Computed values

compound  symmetry  case  theory  remark  result
bare Cu(110)  -  Al atom (in C2H6Al; bonded to 2 C, and to 5 Cu of the surface) of the adsorbed product of the step AlMe3 → AlMe2* + Me*, coverage 0.93 per nm²  PBEsol ΔSCF on r2SCAN+rVV10 geometries  not checked against measurements; the product may have lower forms  core-level Al 2p3/2 binding-energy shift (relative to Al bonded to 3 C in gaseous AlMe3, after adding the adsorbate-free surface's work function) -2.12 eV
the gas-phase insertion ScCp2Cl + SiF2 → Sc(SiClF2)Cp2  -  -  r2SCAN-D4//ωB97X-D3(BJ)  the same calculation in ωB97M-V missed its lab check on transition metals' reaction enthalpies; the bond is only partly broken in the product  ΔH_rxn at 298 K -108.3 kJ/mol
Ir(111) with no preadsorbed species  -  band of the twist of CH2 bonded to two C (mixed with the bend of CH bonded to two C and Ru; wag of CH2 bonded to C and Ir; the lower in wavenumber of 2 such; one mode per cell) at the reacting site after the step Ru(EtCp)2 → C14H17Ru* + H* (Ru(EtCp)2 dissociates at a C-H bond of an ethyl's CH3), 1.0 nm² cell  PBEsol  not checked against measurements; the product may have lower forms  surface-normal component of the infrared intensity per cell 0.9 km/mol
ScF3(100) slab at its fivefold-coordinated site  -  reaction Sc(THF)* + 3 F* → Sc vacancy + ScF3(THF)(g) at a top Sc atom (originally bonded to 5 F), 1.62 nm² cell  rev-vdW-DF2//r2SCAN+rVV10  not checked against measurements; includes a rearrangement of the surface; the vacancy's form may be peculiar to r2SCAN+rVV10  energy change on desorption of the etch product 5.24 eV
monoclinic Ga2O3  -  Ir_{Ga}, charge +2, spin 1, on the Ga site with 6 O at a mean 2.00 Å, about Cs symmetry, nucleus: O with 1 Ir at 1.93 Å and 3 Ga at 1.94 to 2.22 Å, 1.93 Å from the atom with the most spin  DD-PBE0 on HSE06 geometries  -  isotropic ¹⁷O HFCC -3.42 MHz; axial component of the ¹⁷O hyperfine tensor, (A∥ − A_iso)/2 5.05 MHz; ¹⁷O nuclear quadrupole coupling e²Qq/h -4.10 MHz; local spin population from Voronoi analysis 0.102 electrons
TaC  Fm-3m  free-standing 0.76 nm diameter [100] nanowire, 18 atoms per repeat, as Ta9C9, 300 K, current along the wire  PBEsol + non-self-consistent spin-orbit coupling on rescaled r2SCAN geometries  not checked against measurements  ballistic conductance for a Fermi level shift of -0.2 eV 5.38 G₀; ballistic conductance for a Fermi level shift of -0.1 eV 5.15 G₀; ballistic conductance for a Fermi level shift of +0.1 eV 5.00 G₀; ballistic conductance for a Fermi level shift of +0.2 eV 4.99 G₀
InP  -  Cl_{P}, neutral, Cl relaxed off the site, like an interstitial beside a vacancy, 1e20 defects/cm³, 300 K, relaxation-time approximation  r2SCAN + T-matrix and Boltzmann transport  this method missed its lab check; rough, as an atom is too loosely held to be harmonic  phonon frequency at 50% cumulative lattice thermal conductivity 0.75 THz; phonon mean free path (MFP) at which cumulative κ reaches 50% of the total 390 nm
diamond (C)  -  (N_{C} + O_{C}) complex, charge 0, spin 1/2, about Cs symmetry, nucleus: C with 4 C at 1.47 to 1.55 Å, 1.47 Å from the atom with the most spin, mean of 2 alike  PBEsol on HSE06 geometries  -  ¹³C Fermi contact term a -21.2 MHz; axial component b of the carbon-13 hyperfine tensor (A∥ = a + 2b) 1.20 MHz; local spin population from Voronoi analysis 0.005 electrons